First-principles data

At the r2SCAN+D3(BJ)-ATM level, ZrTi6Sn4 (R-3m) shows a density of states within about 0.4 eV of the Fermi level of 0.959 states/eV per atom.
At the HSE12s level, Al substituting for Ni (site 1 of 2) in Zr2Ni2P3 (P-1) (1 in 8) shows a density of states within about 0.4 eV of the Fermi level of 0.271 states/eV per atom.
According to r2SCAN+rVV10, Pt9AlSn2 (P4/mmm) has a density of states within about 0.4 eV of the Fermi level of 0.394 states/eV per atom.
At the SCAN+rVV10 level, RuNi₆Zn (P4/mmm) shows a density of states within about 0.4 eV of the Fermi level of 1.275 states/eV per atom.
According to HSE12s, Bi substituting for Sb in AuSnSb (F-43m) (1 in 8) has a density of states within about 0.4 eV of the Fermi level of 0.315 states/eV per atom.
According to PBEsol, a Ge-for-Si substitution (site 2 of 2) in W₂TiSi₂C₅ (R3m) (1 out of 8) has a density of states within about 0.4 eV of the Fermi level of 0.397 states/eV per atom.
At the PBEsol level, a neutral Sb vacancy in Hf₆VSb₂ (P31m) (27-atom simulation cell) shows a density of states within about 0.4 eV of the Fermi level of 0.849 states/eV per atom.
According to PBEsol, ZnNiGaO4 (Imma) has a density of states within about 0.4 eV of the Fermi level of 0.276 states/eV per atom, a spin polarisation near the Fermi level of 76.43 % and a largest spin moment on one atom of 0.749 μB.
According to r2SCAN+SOC, LuPd₂Si₂ (I4/mmm) has a density of states within about 0.4 eV of the Fermi level of 0.453 states/eV per atom.
According to HISS, a Mn-for-Ir substitution (site 3 of 3) in Ca₂Ir₄NiP₃ (P-4m2) (1 out of 12) has a density of states within about 0.4 eV of the Fermi level of 0.245 states/eV per atom, a spin polarisation near the Fermi level of -5.87 %, a net spin moment of the cell of 7.773 μB and a largest spin moment on one atom of 3.876 μB.
At the r2SCAN+SOC level, Ca substituting for Zr in ZrTe (P-6m2) (5.56% Ca) shows a density of states within about 0.4 eV of the Fermi level of 0.386 states/eV per atom.
According to LDA, Ca₂CoC₂N₂ (Ibam) has a density of states within about 0.4 eV of the Fermi level of 0.292 states/eV per atom.
At the LAK level, PbSi₃ (P-4m2) shows a density of states within about 0.4 eV of the Fermi level of 0.034 states/eV per atom.
At the r2SCAN level, a neutral Al vacancy in TiMn₂Al (P4/mmm) (32-atom simulation cell) (remark: doubtful) shows a density of states within about 0.4 eV of the Fermi level of 0.624 states/eV per atom, a spin polarisation near the Fermi level of -34.49 %, a net spin moment of the cell of 29.92 μB and a largest spin moment on one atom of 2.813 μB.
At the r2SCAN level, a Pb-for-Al substitution (next to 7 Al, 3 Ir and 1 Ti) in TiIr₂Al₈ (Immm) (x_Pb = 2.5%) (remark: doubtful: the average over energy may be far from the value at the Fermi level itself, and can even change the other way) shows a density of states within about 0.4 eV of the Fermi level of 0.300 states/eV per atom.
At the PBEsol level, Ba₂Au₅Sb₂As (P-4m2) (remark: doubtful) shows a density of states within about 0.4 eV of the Fermi level of 0.318 states/eV per atom.
According to r2SCAN+D3(BJ), a Sb-for-Te substitution in HfTaSe₃Te (P3m1) (1 out of 4) has a density of states within about 0.4 eV of the Fermi level of 0.346 states/eV per atom.
According to HISS, a neutral N vacancy (site 4 of 4) in Ta₆NbN₇ (Amm2) (28-atom simulation cell) has a density of states within about 0.4 eV of the Fermi level of 0.179 states/eV per atom.
At the PBEsol level, a Ba-for-Ca substitution in CaCu₃O₄ (Cmmm) (1 out of 4) (remark: doubtful: the moment doesn't fit the electron count, so bands are partly filled on this k-mesh) shows a density of states within about 0.4 eV of the Fermi level of 0.335 states/eV per atom, a spin polarisation near the Fermi level of 4.07 %, a net spin moment of the cell of 1.689 μB and a largest spin moment on one atom of 0.244 μB.
At the r2SCAN level, a neutral Al vacancy (site 1 of 3) in Mn4FeAl5 (P4/mmm) (40-atom cell) shows a density of states within about 0.4 eV of the Fermi level of 0.619 states/eV per atom, a spin polarisation near the Fermi level of -47.19 % and a largest spin moment on one atom of 2.911 μB.
According to r2SCAN, a neutral Rh-on-Ti antisite in Mg₃TiRh₄ (R-3m) (32-atom simulation cell) has a density of states within about 0.4 eV of the Fermi level of 0.526 states/eV per atom.
At the PBEsol level, Ta₃MnSe₈ (Imm2) (remark: not the ground state) shows a density of states within about 0.4 eV of the Fermi level of 0.548 states/eV per atom, a spin polarisation near the Fermi level of -12.85 % and a largest spin moment on one atom of 2.792 μB.
At the rMS-RPBEl level, FeSi (Pm-3m) shows a density of states within about 0.4 eV of the Fermi level of 0.454 states/eV per atom.
According to optB86b-vdW, Si₆C₅Ge (Pm) has a density of states within about 0.4 eV of the Fermi level of 0.084 states/eV per atom.